{"compound": "anti-CdI2-type Ag₂F", "method": "PBEsol+D3(BJ)", "near-Fermi-level density of states (DOS, window half-width ≈ 0.4 eV) [states/eV per atom]": 0.121}
{"compound": "In₅P₃Bi₂", "space_group": "I4̄m2", "system": "Si incorporated on the In sublattice (site 3 of 3), x_Si = 20%", "method": "DFT-PBEsol", "near-Fermi-level density of states (DOS, window half-width ≈ 0.4 eV) [states/eV per atom]": 0.140}
{"compound": "TiSi", "space_group": "Cmmm", "system": "under +1.2% of biaxial strain in the (100) plane", "method": "WC", "near-Fermi-level density of states (DOS, window half-width ≈ 0.4 eV) [states/eV per atom]": 0.607}
{"compound": "Ga₂Al₂N₃As", "space_group": "P3m1", "system": "Cd incorporated on the Ga sublattice (4-fold site), substituted fraction x = 1/8", "method": "DFT-r2SCAN", "near-Fermi-level density of states (DOS, window half-width ≈ 0.4 eV) [states/eV per atom]": 0.071}
{"compound": "ThCo₂Si₂", "space_group": "I4/mmm", "system": "As incorporated on the Si sublattice, substituted fraction x = 1/10", "method": "DFT-PBEsol", "near-Fermi-level density of states (DOS, window half-width ≈ 0.4 eV) [states/eV per atom]": 0.731, "net spin magnetic moment per cell [μ_B]": 5.478, "maximum atom-resolved spin moment [μ_B]": 0.603}
{"compound": "RbSrAu₁₀", "space_group": "P6/mmm", "method": "DFT-r2SCAN", "remark": "doubtful", "near-Fermi-level density of states (DOS, window half-width ≈ 0.4 eV) [states/eV per atom]": 0.318, "alloy formation enthalpy from the P6/mmm parent compounds RbAu₅ and SrAu₅ [meV atom⁻¹]": 8.183}
{"compound": "NbMoS3Se", "system": "sheet", "method": "WC", "near-Fermi-level density of states (DOS, window half-width ≈ 0.4 eV) [states/eV per atom]": 0.456}
{"compound": "Zr₂As₃Se", "space_group": "P4mm", "system": "Br incorporated on the Se sublattice, substituted fraction x = 1/4", "method": "r²SCAN+rVV10", "near-Fermi-level density of states (DOS, window half-width ≈ 0.4 eV) [states/eV per atom]": 0.247}
{"compound": "TaNbMo₂Co₈", "space_group": "P3m1", "method": "DFT-r2SCAN", "near-Fermi-level density of states (DOS, window half-width ≈ 0.4 eV) [states/eV per atom]": 1.164, "spin polarisation of the electronic states near the Fermi level [%]": -20.88, "maximum atom-resolved spin moment [μ_B]": 1.758}
{"compound": "AuPd₃In", "space_group": "Cm", "method": "PW91", "near-Fermi-level density of states (DOS, window half-width ≈ 0.4 eV) [states/eV per atom]": 0.583}
{"compound": "BaSrCuO₃", "space_group": "Pmmn", "method": "DFT-r2SCAN", "near-Fermi-level density of states (DOS, window half-width ≈ 0.4 eV) [states/eV per atom]": 0.129, "spin polarisation of the electronic states near the Fermi level [%]": 15.83}
{"compound": "bcc Fe", "space_group": "Im-3m", "system": "Re substituting for Fe, 1 in 32", "method": "DFT-r2SCAN", "remark": "doubtful", "near-Fermi-level density of states (DOS, window half-width ≈ 0.4 eV) [states/eV per atom]": 0.688, "spin polarisation of the electronic states near the Fermi level [%]": -19.68, "net spin magnetic moment per cell [μ_B]": 74.96, "maximum atom-resolved spin moment [μ_B]": 2.601}
{"compound": "TiCoPtAl", "space_group": "Pmmm", "system": "Ni substituting for Pt, 25% Ni", "method": "DFT-PBEsol", "near-Fermi-level density of states (DOS, window half-width ≈ 0.4 eV) [states/eV per atom]": 0.875, "spin polarisation of the electronic states near the Fermi level [%]": 6.60, "net spin magnetic moment per cell [μ_B]": 2.904, "maximum atom-resolved spin moment [μ_B]": 0.648}
{"compound": "Ti2SiGe", "space_group": "Pm", "system": "neutral Ti vacancy (site 6 of 8), 32-atom cell", "method": "DFT-r2SCAN", "near-Fermi-level density of states (DOS, window half-width ≈ 0.4 eV) [states/eV per atom]": 0.539}
{"compound": "Ti₃Co₂PtGeSi₂", "space_group": "Amm2", "method": "DFT-r2SCAN", "near-Fermi-level density of states (DOS, window half-width ≈ 0.4 eV) [states/eV per atom]": 0.677}
{"compound": "WMoN₂", "space_group": "P3̄m1", "system": "Hf incorporated on the W sublattice, substituted fraction x = 1/9", "method": "DFT-PBE", "near-Fermi-level density of states (DOS, window half-width ≈ 0.4 eV) [states/eV per atom]": 0.431}
{"compound": "RuNiSi₄", "space_group": "Cmmm", "system": "+3% biaxial strain in the (110) plane ({100} of the parent cubic lattice)", "method": "DFT-PBE", "near-Fermi-level density of states (DOS, window half-width ≈ 0.4 eV) [states/eV per atom]": 0.359}
{"compound": "NbWMo₂S₈", "space_group": "P1", "system": "neutral S vacancy (site 1 of 8), 24 atoms per supercell", "method": "GFN1-xTB (tight binding)", "near-Fermi-level density of states (DOS, window half-width ≈ 0.4 eV) [states/eV per atom]": 0.367}
{"compound": "Sb₂InGaSe₄Te₂", "space_group": "Cm", "method": "PBE+D3(BJ)", "remark": "doubtful", "near-Fermi-level density of states (DOS, window half-width ≈ 0.4 eV) [states/eV per atom]": 0.268}
{"compound": "PdAsBr", "space_group": "P2₁2₁2₁", "method": "LAK", "near-Fermi-level density of states (DOS, window half-width ≈ 0.4 eV) [states/eV per atom]": 0.365}
{"compound": "Au₂InGa₂", "space_group": "P6₃/mmc", "system": "neutral B interstitial, 30 atoms per supercell", "method": "DFT-r2SCAN", "near-Fermi-level density of states (DOS, window half-width ≈ 0.4 eV) [states/eV per atom]": 0.299}
{"compound": "Y₂CH₂", "space_group": "P3̄m1", "method": "DFT-PBE", "near-Fermi-level density of states (DOS, window half-width ≈ 0.4 eV) [states/eV per atom]": 0.165}
{"compound": "PtNiGeSi", "space_group": "P21/m", "system": "neutral Ge-on-Pt antisite, 32-atom cell", "method": "DFT-PBE", "near-Fermi-level density of states (DOS, window half-width ≈ 0.4 eV) [states/eV per atom]": 0.384}
{"compound": "NiRhAs₂Se₆", "space_group": "C2", "method": "DFT-PBE", "near-Fermi-level density of states (DOS, window half-width ≈ 0.4 eV) [states/eV per atom]": 0.473}
{"compound": "Ti₂VPt", "space_group": "Fm3̄m", "system": "Zn incorporated on the Pt sublattice, substituted fraction x = 1/8", "method": "DFT-PBE", "near-Fermi-level density of states (DOS, window half-width ≈ 0.4 eV) [states/eV per atom]": 0.970, "spin polarisation of the electronic states near the Fermi level [%]": -41.36, "net spin magnetic moment per cell [μ_B]": 8.584, "maximum atom-resolved spin moment [μ_B]": 1.302}
{"compound": "Heusler LiPd2Ge", "space_group": "Fm-3m", "method": "DFT-PBEsol", "near-Fermi-level density of states (DOS, window half-width ≈ 0.4 eV) [states/eV per atom]": 0.441}
{"compound": "MnCo2Ge", "space_group": "Fm-3m", "system": "V substituting for Mn, 25% V", "method": "DFT-PBE", "near-Fermi-level density of states (DOS, window half-width ≈ 0.4 eV) [states/eV per atom]": 0.468, "spin polarisation of the electronic states near the Fermi level [%]": 54.48, "net spin magnetic moment per cell [μ_B]": 18, "maximum atom-resolved spin moment [μ_B]": 3.052}
{"compound": "LiTlGe", "space_group": "P63mc", "method": "DFT-PBEsol", "near-Fermi-level density of states (DOS, window half-width ≈ 0.4 eV) [states/eV per atom]": 0.195}
{"compound": "Sn₃Si₅C₄Ge₄", "space_group": "P3m1", "system": "neutral Ge vacancy (site 4 of 4), 48 atoms per supercell", "method": "optB88-vdW", "remark": "doubtful: the cells may differ in a second way, such as a distortion that only some of them made, so their differences needn't come from the stated change", "near-Fermi-level density of states (DOS, window half-width ≈ 0.4 eV) [states/eV per atom]": 0.122}
{"compound": "Cu₁₂Sn₂SiGe", "space_group": "Fmm2", "method": "RPBE", "near-Fermi-level density of states (DOS, window half-width ≈ 0.4 eV) [states/eV per atom]": 0.260}
{"compound": "AlCu", "space_group": "R3̄m", "system": "Zn incorporated on the Al sublattice, substituted fraction x = 1/16", "method": "DFT (LDA)", "near-Fermi-level density of states (DOS, window half-width ≈ 0.4 eV) [states/eV per atom]": 0.317}
{"compound": "ZrSnS₂Se₂", "space_group": "P2/m", "system": "Cl incorporated on the Se sublattice, +3% biaxial strain in the (100) plane (indexed on the ordered cell), 12.5% Cl doping", "method": "rSCAN", "near-Fermi-level density of states (DOS, window half-width ≈ 0.4 eV) [states/eV per atom]": 0.133}